Calculated properties

| formula | symmetry | case | theory | remark | substitution energy [eV] |
|---|---|---|---|---|---|
| ZrTi₂MoN₂ | P2/m, No. 10 | nitrogen-site oxygen (O_N) (next to 4 Ti and 2 Zr), 1/8 substitution | GGA-PBEsol | - | -1.5 |
| Ta₂Nb₃CN₄ | P6̄m2, No. 187 | niobium-site vanadium (site 2 of 2), 1/12 substitution | HSE | - | 0.5 |
| Yb2Pd2In | P4/mbm | Mg substituting for In, 1 in 6 | DFT-LDA | - | 0.5 |
| PbZrO3 | Pbam | P substituting for O (site 5 of 5), 1 in 24 | GGA-PBEsol | - | 5.8 |
| CaRuO₄ | I4₁/amd, No. 141 | calcium-site magnesium (Mg_Ca), 1/6 substitution | r2SCAN+rVV10 | - | 2.3 |
| SrPtGa | P6₃/mmc, No. 194 | gallium-site cadmium (Cd_Ga), 1/8 substitution | r2SCAN+SOC | - | 0.7 |
| TiSnS₄ | Pnc2, No. 30 | tin-site indium (In_Sn), 1/4 substitution | GGA-PBEsol | - | 0.2 |
| LiSr₃IrO₆ | R3̄c, No. 167 | iridium-site ruthenium (Ru_Ir), 1/4 substitution | TM | doubtful: it includes the strain energy of another functional's geometry | -1.0 |
| LiNbO3-type LiTaO₃ | - | lithium-site rhodium (Rh_Li), 1/8 substitution | optB88-vdW | doubtful: it includes the strain energy of another functional's geometry | 5.6 |
| AgCoF4 | P2/m | Zn substituting for Co, 1 in 4 | r²SCAN | doubtful: it includes the strain energy of another functional's geometry | -0.1 |
| TaW₂ | I4/mmm, No. 139 | tungsten-site titanium (Ti_W), 1/18 substitution | r²SCAN | - | 0.4 |
| Ti₂Pd₃ | C2/m, No. 12 | titanium-site indium (In_Ti), 1/12 substitution | HSE | doubtful | -0.2 |
| FeSi | Pm3̄m, No. 221 | silicon-site bismuth (Bi_Si), 1/16 substitution | HSE | - | 6.8 |
| Sr3Sn2O7 | Cmcm | Ag substituting for Sr (8-fold site), 1 in 6 | GGA-PBEsol | - | 7.2 |
| CaPt₄Al₆ | P6̄m2, No. 187 | aluminum-site mercury (Hg_Al) (5-fold site), 1/18 substitution | GGA-PBEsol | - | 1.7 |
| Pt₂In₃ | P3̄m1, No. 164 | platinum-site gold (Au_Pt), 1/18 substitution | HSE | - | 1.1 |
| Pt₅Al₃ | Pbam, No. 55 | platinum-site iridium (Ir_Pt) (next to 5 Al and 7 Pt), 1/20 substitution | DFT-LDA | doubtful: it includes the strain energy of another functional's geometry | 0.4 |
| AsS | P212121 | Se substituting for S (site 1 of 2), 1 in 16 | TM | doubtful: it includes the strain energy of another functional's geometry | 0.2 |
| MgCd3S4 | P-4m2 | Se substituting for S (next to 2 Cd and 2 Mg), 1 in 16 | HSE | doubtful: it includes the strain energy of another functional's geometry | 0.1 |
| Ca₂Pt₃PdSi₄ | C222, No. 21 | silicon-site germanium (Ge_Si) (site 2 of 3), 1/12 substitution | HSE | - | 0.4 |
| WAlO4 | C2/m | Pd substituting for Al, 1 in 8 | GGA-PBEsol | - | 7.1 |
| A15 Mo₃Ge | Pm3̄n, No. 223 | molybdenum-site zinc (Zn_Mo), 1/24 substitution | GGA-PBEsol | - | 1.6 |
| Sn₃Ge₄Si₅ | Cm, No. 8 | tin-site antimony (Sb_Sn) (next to 2 Ge, 1 Si and 1 Sn), 1/6 substitution | PET-OMat-S (machine-learned potential) | - | 0.3 |
| KAgSe | P4/nmm, No. 129 | silver-site gold (Au_Ag), 1/8 substitution | PET-OMAD-S (machine-learned potential) | doubtful | 0.4 |